First-principles data

Compound & Symmetry & Case & Functional & Remark & Result \\
\hline
α-cristobalite SiO2(101) with 4.9 single silanols per nm² & - & band of the O-H stretch of weakly hydrogen-bonded OH bonded to Si (one mode per cell) at the reacting site after the step O-SiMe3* + Sn(NMe2)4 → O-Sn(NMe2)3* + SiMe3(NMe2) (earlier: SiMe3(NMe2) binds at O-H and loses NMe2 as HNMe2), 1.6 nm² cell & r2SCAN+rVV10 & such values missed their lab check in r2SCAN+rVV10; the product may have lower forms & wave number (harmonic) 3702 cm-1; harmonic vibrational frequency upon H-to-D isotopic substitution 2697 cm-1 \\
monoclinic HfO2 & P21/c, No. 14 & complex formed by a Sn-on-Hf substitution and a Sn-on-Hf substitution (Sn_Hf–Sn_Hf), charge -1, spin 1/2, about C1 symmetry, nucleus: Sn with 6 O at 2.03 to 2.21 Å, part of the defect, 4.0 Å from the atom with the most spin & HSE06 & this charge is never the stable one; the isotropic part lacks core polarization & ¹¹⁹Sn isotropic hyperfine parameter -650 MHz; anisotropic ¹¹⁹Sn hyperfine coupling constant b (A∥ = a + 2b) -7.07 MHz \\
wurtzite GaN & P63mc, No. 186 & complex formed by an As-on-N substitution and a B-on-Ga substitution (As_N–B_Ga), charge +1, spin 1/2, about Cs symmetry, nucleus: Ga with 3 N at 1.92 to 1.93 Å and 1 As at 2.31 Å, 2.31 Å from the atom with the most spin & HSE06 & - & ⁶⁹Ga nuclear quadrupole coupling eQV_zz/h 18.3 MHz; quadrupole asymmetry parameter 0.20; N↑ − N↓ in the atom's Voronoi cell 0.013 electrons; s-orbital spin population in the atom's PAW sphere -0.002 electrons; integrated p spin density inside the atomic PAW sphere 0.003 electrons; d-projected spin magnetization within the atom's PAW sphere 0.005 electrons \\
amorphous In-Ga-Zn oxide (In:Ga:Zn = 1:1:4) & - & Ga atom (bonded to 4 O; 2.61 Å from the defect) at interstitial H (charge -1; as a hydroxyl; nearest metals Ga at 2.4 Å, Ga at 2.6 Å, Ga at 2.6 Å, Zn at 2.7 Å and Zn at 2.8 Å) & r2SCAN & such values missed their lab check; a learned potential made the glass; it may ionize in a larger cell; metals trap two of the electrons, and in HSE06 such forms are almost never as stable as charge +1; includes a lasting rearrangement of the glass; the sign means little, as η is near 1 & ⁷¹Ga C_Q 10.0 MHz; η (EFG) 1 \\
aqueous-phase B–O cleavage of the borosilicate glass model B(OH)2–OSi(OH)3 by the H3PO4/H3O⁺ combination & - & 1 M pre-complexed etchant, +3 explicit H2O, associative route & ωB97M-V/SMD//B3LYP-D4 & this method missed its lab check; in ωB97M-V/SMD it lies below a neighboring minimum, so is no barrier from that side & Gibbs energy ΔG of transition state 2 (transfer of hydrogen) relative to the infinitely separated reactants at 25 °C 61.0 kJ mol⁻¹; Gibbs free energy change from the isolated reactants to transition state 3 (boron–oxygen bond scission) at 25 °C 59.9 kJ mol⁻¹ \\
pseudomorphic Al0.25Ga0.75N on GaN(0001) & - & N vacancy (charge 0; spin moment 1 μB; 1.0 Å into the Al0.25Ga0.75N from the interface at the Ga face (0001) of GaN; nearest its centre are Ga at 1.9 Å, Ga at 1.9 Å and Ga at 1.9 Å) in a stack & PBEsol on HSE06 geometries & atoms' shifts narrowly missed their lab check; one small model of the interface; the alloy is an ordered stand-in & initial-state contribution to the defect-induced Ga 2p binding-energy shift ΔE_B, averaged over 4 atoms at a distance of 1.9 Å from the defect center 0.35 eV; initial-state contribution to the defect-induced N 1s binding-energy shift ΔE_B, averaged over 5 atoms at a distance of 3.1 Å from the defect center 0.14 eV; defect-induced initial-state ΔE_B(Al 2p) for one atom at a distance of 3.2 Å from the defect center -0.01 eV; initial-state contribution to the defect-induced N 1s binding-energy shift ΔE_B, averaged over 6 atoms at a distance of 3.2 Å from the defect center 0.01 eV; defect-induced initial-state ΔE_B(N 1s) for one atom at a distance of 3.3 Å from the defect center -0.05 eV \\
OsAl & Pm-3m & Ir migration by the vacancy mechanism, on Al's site, paired with a vacancy of Al & RPBE on r2SCAN geometries & the same calculation in r2SCAN missed its lab check; an upper bound & activation energy of diffusion at a fixed vacancy concentration 3.23 eV \\
aqueous cleavage of the Si-Si bond of SiF3-SiH2CH3 (a cluster model of carbon-doped silicon) by F⁻ & - & 3 extra explicit H2O, [etchant] = 1 M, associative pathway & ωB97M-V/SMD//B3LYP-D4 & this method missed its lab check & ΔG‡ at 25 °C (maximum rise in G from the reactants or any prior minimum) 99.8 kJ mol⁻¹; log10(k_Eyring/s⁻¹) per bond at 25 °C with 1 mol/L etchant -4.7; base-10 logarithm of the second-order rate constant per bond in L/(mol·s) from the Eyring equation at 25 °C and infinite dilution -1.7 \\